- MnFeZn₄ (Immm), +2.25% shear, axes [100] and [001]: r2SCAN DOS within ~0.2 eV of E_F 0.351 states/eV per atom, near-E_F spin polarization -38.85 %, largest on-site spin moment 3.818 μ_B, energy difference ΔE with respect to the unstrained lattice 1.227 meV/atom, shearing stress 1.266 GPa
- Lu₂ScAuO₆ (P1̄): PBEsol formation energy -2.8 eV atom⁻¹
- V₃SnGe₅ (C2): PBEsol volume per atom 15 Å^3/atom
- BiAsTe₃ (R3m): PET-OMAD-S+D3(BJ) (machine-learned potential) volume per atom 28 Å^3/atom
- BiIrF₆ (R3̄): r2SCAN volume per atom 15 Å^3/atom
- RhNiAgAl₃ (Amm2): PBEsol DOS within ~0.2 eV of E_F 0.359 states/eV per atom
- GeBi2Sb2Se7 (P3m1): SCAN computed band gap E_g 0.3 eV
- Kr (krypton) (Fm3̄m), (111) in-plane biaxial strain of +3%, no out-of-plane cell relaxation: DD-RSH-CAM computed minimum direct band gap 12.63 eV [lab value: unstrained Kr (solid, Fm-3m): band gap = 11.7 eV (from Wannier series limit, n=2 and 3 lines, optical exciton series)]